[PET-OMat-S (machine-learned potential)] Nb4VC2N3 (Cm, no. 8): polycrystalline shear modulus in the Voigt-Reuss-Hill approximation = 132.3 GPa, VRH Young's modulus = 340.2 GPa, νH = 0.286, longitudinal sound velocity vl (polycrystalline) = 7.683 km s⁻¹, shear sound speed (polycrystalline) = 4.205 km s⁻¹, Debye temperature from elastic constants = 630.6 K
[PBE+D3(BJ)] silver antimonide Ag3Sb (P-6m2, no. 187): D(E) averaged from about 0.2 eV below to about 0.2 eV above EF = 0.338 states/eV per atom, mean carrier speed at the Fermi energy = 9.970 10⁵ m/s
[revTPSS] hafnium zirconium titanium oxide HfZr2TiO8 (I-4, no. 82), under uniaxial strain of +3% in the [001] direction: computed Eg^dir = 3.666 eV
[MACE-MPA-0+D3(BJ) (machine-learned potential)] 1T-HfS2 (P-3m1), +1.5% biaxial strain in the (0001) plane: volume per atom = 22.1 Å3/atom
[GGA-PBEsol] titanium vanadium carbide Ti2VC3 (Immm, no. 71), -0.5% isotropic strain within the (100) plane: volume per atom = 9.4 Å3/atom
[r²SCAN] silver yttrium sulfide AgYS2 (R-3m, no. 166), cell parameters taken from NaYS2: computed bandgap energy = 2.32 eV
[GGA-PBEsol] Ca-Zr-Pd-Bi compound CaZrPd4Bi2 (R-3m, no. 166), at p = 2 GPa: cell length a = 4.745 Å, lattice constant c = 23.71 Å, density ρ = 10.51 g/cm³, average distance from each atom to its closest neighbor = 2.781 Å, distance from zirconium to the closest atom in its first coordination shell = 2.668 Å, longest Zr–X distance (X = first-shell neighbor) = 2.839 Å
[GFN1-xTB (tight binding)] Sn2GeSi (P-4m2) (remark: without LO-TO splitting): highest optical phonon frequency at Γ = 339 1/cm
[HSE06@PBE] sodium tantalum niobium oxide Na2TaNbO6 (P4/mmm, no. 123), -3% isotropic strain within the (001) plane: computed bandgap energy = 3.65 eV
[PET-OMAD-S (machine-learned potential)] Ta2W3C2N3 (P3m1), +0.5% biaxial strain in the (0001) plane: energy relative to the unstrained structure = 1.118 meV/atom, ⟨σ∥⟩ (tension positive) = 3.408 GPa
[GGA-PBEsol] Co3NiSi8 (Cmmm), -3% biaxial strain in the (001) plane: volume per atom = 12.1 Å3/atom
[GGA-PBE] W3MoO12 (P4), -1% biaxial strain in the (001) plane (remark: without LO-TO splitting): highest optical phonon frequency at Γ = 1032 1/cm